First-principles data

We ran r2SCAN meta-GGA on interstitial H in ZrSiO4 (space group I41/amd) (charge +1, C1 symmetry, atom: the defect's H, with 1 O and 1 Zr as neighbours) and found that its highest single-atom vibrational wavenumber with all other atoms frozen is 3099 1/cm, its Einstein wavenumber along the intermediate principal axis (all other atoms fixed) is 1203 1/cm and its lowest vibrational wavenumber from the single-atom partial Hessian (all other atoms frozen) is 785 1/cm.
We ran binary-encounter-Bethe (BEB) theory on Hartree-Fock orbitals with an ωB97M-V threshold on gaseous SnMe3(CF3) (name: trimethyl(trifluoromethyl)tin) (remark: not checked against measurements) and found that its electron-impact ionisation rate coefficient for Maxwellian electrons at kT = 2 eV is 2.1e-16 m³/s and its electron-impact ionisation rate coefficient for Maxwellian electrons at kT = 3 eV is 2e-15 m³/s.
We ran CCSD(T) with a fixed core hole on r2SCAN+rVV10 geometries on an N atom (bonded to H and 2 C) of gaseous diethylamine (HNEt2) (isolated molecule) and found that its EB(N 1s) − EB(N 1s of N bonded to 3 H in gas-phase NH₃) is -1.01 eV.
When cleavage of Ti-O in Ti(OH)₃-OTi(OH)₃ by HOOC-COOH in water, Ti(OH)₃-OTi(OH)₃ being a cluster model of TiO₂ (3 further explicit waters, etchant at 1 mol/L, a path on which the metal first binds the new group) is calculated with ωB97M-V/C-PCM//B3LYP-D4 (remark: this method missed its lab check; the change with temperature is unreliable; the metal has fewer neighbors than in many solids, so may react far more easily than its film; the metal may hold too few waters; ωB97M-V's barriers on metals are below measured ones; forms with a further bridge, which can be much lower, were left out), the log10(k_Eyring/s⁻¹) per bond at 80 °C with 1 mol/L etchant is 4.4.
When the reaction Ir(cod)(Cp)* → Ir(cyclo[CCHCHCHCH])(cod)* + H* on Ir(111) precovered with 7.4 O per nm² (1.61 nm² cell, cod: 1,5-cyclooctadiene) is calculated with r2SCAN+rVV10//rev-vdW-DF2 (remark: the same calculation in rev-vdW-DF2 missed its lab check on clean surfaces' barriers; the barrier may be too high, as the path starts above the reactants' lowest state; any barrier to entering the layer is left out), the energy of the activated complex relative to the reactant in the gas phase is -1.04 eV.
We ran r2SCAN with HSE06 band edges on interstitial Ar in ScAl7N8 (space group Cm) (an ordered alloy) (remark: the carriers may be the host's own; a lower state may be missing; a charge may not be stable; not converged with the cell's size) and found that its zero-phonon line (ZPL) for electron capture at q = +1 is 3.42 eV, its Franck–Condon shift for electron capture at charge +1 is 1.00 eV, its average vibrational quantum for electron capture by a centre of charge +1 is 75 meV, its lower limit of the Huang-Rhys parameter for electron capture at q = +1 is 13.4, its classical nonradiative multiphonon (NMP) barrier for electron capture in charge state +1 is 1.46 eV and its full width at half maximum of the emission band at 300 K for electron capture at charge +1 is 0.68 eV.
We ran r2SCAN+rVV10 on a bilayer of GaSe-type Ga2SeTe (Se-Ga-Ga-Te from the bottom) on ZrSe2 in AbC AccA stacking (sites lettered from the bottom, anions in capitals, strained to a common lattice) (remark: not checked against measurements) and found that its d_int (distance between the layers' facing atomic planes) is 3.179 Å, its potential step (top vacuum minus bottom vacuum) is 386.2 mV, its rigid-layer shear (C) mode frequency is 14.1 1/cm, its interlayer breathing frequency ωLB in the rigid-layer model is 27.8 1/cm and its electron transfer from the bottom layer to the top layer is -1.41 ×10¹² cm⁻².
We ran DD-PBE0 on HSE06 geometries on B on Si's site next to Si on Hf's site in HfSiO4 (space group I41/amd) (charge 0, spin 1/2, about C1 symmetry, nucleus: Hf with 8 O at 2.00 to 2.49 Å, 2.49 Å from the atom with the most spin) (remark: a lower, rearranged state exists; the isotropic part lacks core polarization) and found that its Hf-177 isotropic HFCC is -12.6 MHz and its axial part (A∥ − A_iso)/2 of the ¹⁷⁷Hf hyperfine tensor is -0.59 MHz.
We ran r2SCAN+rVV10 on an intact Si-O bond near the HfSiO₄/Si interface on the (001) face (0.1 Å into the Si from interface 1, the upper (001) face of Si against HfSiO4, total charge 0, reaction: Si-O + HF → Si-F + H-O) (remark: one path at one site in one model; not checked against measurements) and found that its energy change from the isolated neutral site and gaseous HF to the initial state is -0.56 eV and its saddle-point energy relative to the neutral site and HF at infinite separation is 1.05 eV.
When the Ge_Si-Hᵢ associate in 4H-silicon carbide (on the quasi-cubic site of Si, net spin 1 μB at charge 0 and 0 μB at charge -1) is calculated with HISS (remark: one charge is never the lowest (negative U); the pair isn't bound at some charges; such barriers missed their lab check, and real ones can be far lower), the classical barrier to electron trapping by the defect in charge state 0, from configuration-coordinate curves is 0.70 eV, the Eb (Marcus), electron capture, q = 0 is 0.63 eV and the Marcus hole-capture barrier, q = -1 is 0.16 eV.
When the band of the C-C stretch of CH bonded to two C and Ru (mixed with the bend of CH bonded to two C and Ru; the higher in wavenumber of 2 such; 2 modes per cell) at the reacting site after the step N-H* + RuCp2 → N-Ru(C5H5)* + CpH on β-Si₃N₄(0001) (NH₂: 6.0 nm⁻², NH: 6.0 nm⁻²) (1.5 nm² cell) is calculated with rev-vdW-DF2 (remark: not checked against measurements; the product may have lower forms), the per-cell infrared absorption intensity for light polarized normal to the surface is 1.0 km/mol.
When a C₃≡Si• centre near the nitrided SiO₂/4H-SiC interfaces on the polar faces (0.7 Å into the 4H-SiC from interface 1, the Si face, (0001), of 4H-SiC against nitrided SiO2, total charge 0, reaction: Si-H + HF → Si-F + H2) is calculated with r2SCAN+rVV10 (remark: one path at one site in one model; not checked against measurements), the ΔE‡ (forward) is 1.66 eV.
We ran HSE06-D3//r2SCAN+rVV10 on B₂H₆ precursor or reactant on an unpassivated monoclinic HfO₂(001) surface (coverage 0.95 per nm², intact) (remark: not checked against measurements; the surface is metastable, as it has a lower form; at best metastable, as a reacted form is lower in r2SCAN+rVV10; a bond of the surface opens) and found that its binding energy to the surface (negative if bound) is -0.97 eV.
When the second transition state in the aqueous cleavage of the Ge-Ge bond of Ge(OGeH3)2(GeH3)-GeH3 (a cluster model of germanium under its native oxide) by HF2⁻ (3 further explicit waters, etchant at 1 mol/L, direct path with no adduct; at this point: Ge-F forms and H transfer) is calculated with ωB97M-V/SMD//B3LYP-D4, the IAO partial charge of the central Ge is 1.35 e, the intrinsic atomic orbital (IAO) charge of the departing germanium is -0.40 e and the WBI(Ge–F, forming) is 0.14.
When the etch step *YF3 + HF(g) → *YF3-F + H (on 1 O), where F is shared with Y (HF splitting its H-F bond) on fluorinated bixbyite Y₂O₃(111) at 9.3 F/nm² (1.94 nm² cell) is calculated with rev-vdW-DF2//r2SCAN+rVV10 (remark: not checked against measurements; the surface has many forms, and lower ones may exist), the reactant adsorption energy (negative if bound) is -0.77 eV and the reaction energy ΔEr (product relative to isolated reactants) is 0.13 eV.
We ran r2SCAN meta-GGA on a Ga atom (bonded to 4 O; 3.89 Å from the defect) at an O vacancy (charge 0; the missing O was bonded to 4 Zn; nearest metals Zn at 1.7 Å, Zn at 1.8 Å, Zn at 2.0 Å, Zn at 3.1 Å and Zn at 3.3 Å) in a-Ga-Zn-O (cation ratio Ga:Zn = 1:2) (remark: not checked against measurements; a learned potential made the glass; with the core hole its sign may differ) and found that its initial-state Ga 1s binding energy relative to the average for gallium in the defect-free film is -0.06 eV and its defect-induced initial-state shift in the Ga 1s binding energy of the same atom is -0.16 eV.
We ran HSE06-D3(BJ)//r2SCAN+rVV10 on the etch step *InF4 + *O + HF(g) + H2O(g) → *InF4-F + *O-H + H2O(g) (HF splitting its H-F bond over InF4 and O, with H2O as the proton's relay) on fluorinated bixbyite In₂O₃(111) at 10.1 F/nm² (1.78 nm² cell) (remark: one edge is a state of the slab's back; other bonds change too; the surface has many forms, and lower ones may exist) and found that its computed HOMO–LUMO gap of the thin slab at the transition state, including surface states is 2.46 eV.
When the reaction HF + Hf(OH)₃(OHfF₃) → HfF₄ + Hf(OH)₄ in aqueous solution (undissociated molecules at 1 mol/L in pure water, no explicit solvent) is calculated with LC-ωPBE-D3(BJ)/SMD//B3LYP-D4 (remark: checked against only a few measurements; the continuum hydrates HF too weakly), the reaction Gibbs energy ΔrG at 25 °C is -33.6 kJ mol⁻¹.
We ran r2SCAN with semicore states on a Zn atom (bonded to 5 O at 1.95 to 2.10 Å) in amorphous indium gallium zinc oxide with an atomic ratio of In:Ga:Zn = 1:4:1 (defect-free, quenched sample 7) (remark: such values missed their lab check; a learned potential made the glass) and found that its ⁶⁷Zn NMR quadrupolar coupling parameter C_Q is 15.8 MHz.
We ran r2SCAN meta-GGA on cobalt diffusion along the Σ5 (210)[001] symmetric tilt grain boundary in fcc rhodium (remark: this method missed its lab check) and found that its relative energy of substitutional Co, referenced to the most stable Co state there is 0.00 eV, its relative energy of the substitutional Co–vacancy pair on Rh sites, referenced to the most stable Co state there is 1.14 eV and its ΔE of the Co interstitial or interstitialcy vs. the most stable Co configuration there is 0.38 eV.
When the Cl adatom on the S side of free-standing monolayer Janus 2H-WSSe is calculated with HSE06 hybrid DFT (remark: such sites, shapes and spins missed their lab check), the net spin polarization N_↑ − N_↓ in the +1 charge state is 0.0 μB, the nearest-neighbour Cl–S distance in charge state +1 is 2.02 Å, the vertical distance of Cl above the outermost atomic plane, charge +1 is 1.90 Å, the Bader (QTAIM) charge of the Cl atom, q = +1 is -0.15 e, the net spin polarization N_↑ − N_↓ in the 0 charge state is 1 μB and the nearest-neighbour Cl–S distance in charge state 0 is 2.48 Å.
We ran HSE06 hybrid DFT on Au on Si's site next to interstitial Na in diamond cubic Si (space group Fd-3m) (in its lowest form at each charge) (remark: the spin is unsure; a charge isn't stable at this strain) and found that its thermodynamic transition level 0/-1 above the valence band edge for +2% biaxial strain on (001), in the most stable defect orientation is 0.807 eV.
When the band of the C-H stretch of CH bonded to two C and Hf (5 modes per cell) at the reacting site after the step O-H* + (O)2Hf(C5H5)(NMe2)* → (O)3Hf(C5H5)* + HNMe2 (earlier: HfCp(NMe2)3 binds at O-H and loses NMe2 as HNMe2, then the grafted group loses NMe2 as HNMe2 to another O-H) on amorphous SiO2 with 4.1 OH per nm² (1.5 nm² cell) is calculated with r2SCAN+rVV10 (remark: such values missed their lab check in r2SCAN+rVV10; one small patch, and a learned potential made the glass; the product may have lower forms), the harmonic wavenumber of the lowest mode in the band is 3204 1/cm and the harmonic frequency ω of the band's highest-frequency mode is 3237 1/cm.
When tetragonal BaTiO₃ (barium titanium oxide) (space group P4mm, #99) (tetragonal perovskite structure, in shear on (011) along [100], other stresses relaxed) is calculated with r2SCAN meta-GGA (remark: in r2SCAN the structure is unstable, or nearly so, even before it's strained), the stored elastic energy under 14% shear deformation is 75.9 meV atom⁻¹, the stored elastic energy under 15.8% shear deformation is 95.8 meV atom⁻¹, the stored elastic energy under 17.5% shear deformation is 116.2 meV atom⁻¹ and the stored elastic energy under 21% shear deformation is 156.0 meV atom⁻¹.
We ran r2SCAN with semicore states on an O atom (bonded to 3 Ga at 1.85 to 1.91 Å) (the higher in coupling of 2 such) in a-Ga-Zn-O (cation ratio Ga:Zn = 5:1) (defect-free, quenched sample 5) (remark: such values missed their lab check; a learned potential made the glass) and found that its ¹⁷O quadrupole coupling C_Q (eQV_zz/h) is 6.33 MHz.
When acetic acid adsorbed on GaN(10-10), with one OH on each top Ga and one H on each top N (coverage 1.01 per nm², intact) is calculated with rev-vdW-DF2//r2SCAN+rVV10 (remark: not checked against measurements), the binding energy to the surface (negative if bound) is -0.87 eV.
When regular Al–O bond near the interface between amorphous Si₃N₄ and amorphous Al₂O₃ on top of it (1.1 Å into the amorphous Al2O3 from interface 1, total charge 0, reaction: Al-O + H2 → Al-H + H-O) is calculated with RPBE (remark: one path at one site in one model; not checked against measurements), the energy change from the isolated neutral site and gaseous H₂ to the initial state is 1.00 eV, the saddle-point energy relative to the neutral site and H₂ at infinite separation is 2.52 eV and the FS energy referenced to the separated reactants, neutral site and gas-phase H₂ is 2.14 eV.
When the reaction As-Se + HCl → As-Cl + H-Se of one molecule with one As-Se bond in amorphous-phase As₂Se₃ (at one 2.42 Å bond picked as typical, with the attacked As bonded to 3 Se, and the leaving Se to 2 As at an angle of 100° to the bond) is calculated with r2SCAN+rVV10 (remark: not checked against measurements; a learned potential made the glass), the energy of the pre-reaction complex relative to the gas-phase molecule and the bare glass is 0.80 eV.
We ran DFT (PBEsol) on Coᵢ in cubic scandium(III) oxide (space group Ia3̄, #206) (in the lowest form on its migration path) (remark: the supercell may bias an open shell's anisotropy; not checked against measurements) and found that its lowest principal value of the defect elastic dipole, q = +1, Fermi energy at the valence-band maximum (expansion positive) is 5.8 eV, its intermediate principal component of the defect elastic dipole in charge state +1, Fermi energy at the valence-band maximum, positive for a defect that expands the host is 5.8 eV and its maximum eigenvalue of the elastic dipole tensor Pij for q = +1 and EF = E_VBM (positive = expansive) is 7.9 eV.
We ran r2SCAN+rVV10 on rescaled rev-vdW-DF2 geometries on outward diffusion of B at the Si-terminated NiSi2(111) surface (2.0 B atoms/nm², from its most stable site 2.58 to 5.16 Å deep to that up to 2.58 Å deep) (remark: not checked against measurements; the saddle leads to a state with a displaced host atom; not the effective barrier, as the route passes a lower minimum that would trap the atom) and found that its saddle-point energy relative to the initial site, ZPE not included is 0.20 eV.
When the aqueous cleavage of the Si-Br bond of Si(SiH3)3-Br (a cluster model of silicon after a halogen's etch) by HF2⁻ (3 further explicit waters, etchant at 1 mol/L, associative path) is calculated with PBE0-D3(BJ)/SMD//B3LYP-D4 (remark: this method missed its lab check; the change with temperature is unreliable; rough, as its top isn't a saddle), the log10(k_Eyring/s⁻¹) per bond at 80 °C with 1 mol/L etchant is 7.4.
We ran B2GP-PLYP-D3(BJ)//ωB97X-D3(BJ) on gaseous Mg(OH)(hfac) (name: (hexafluoroacetylacetonato)(hydroxo)magnesium) (remark: not checked against measurements) and found that its IE_v is 10.43 eV, its adiabatic ionization energy is 9.94 eV, its E(neutral) − E(anion) with both at the neutral equilibrium geometry is 1.32 eV, its EA (adiabatic) is 1.89 eV and its anion vertical detachment energy is 2.32 eV.